Computed values

Calculations on PtAgF6 (R-3) with DFT-r2SCAN yield a DOS near E_F (about ±0.4 eV) of 0.703 states/eV per atom.

Calculations on Rh3Si (I4/mcm, no. 140) with DFT-PBEsol yield a DOS near E_F (about ±0.4 eV) of 0.845 states/eV per atom.

With DFT-HSE06, we obtain for a Lu-on-Sc substitution in Ca2ScPd3As4 (P-4m2, no. 115) (on 1 of 4 sublattice sites) a DOS near E_F (about ±0.4 eV) of 0.288 states/eV per atom.

Calculations on a neutral Au-on-As antisite in Ca2Au2AsSb (P3m1, no. 156) (calculated in a cell of 24 atoms) with DFT-r2SCAN yield a DOS near E_F (about ±0.4 eV) of 0.159 states/eV per atom.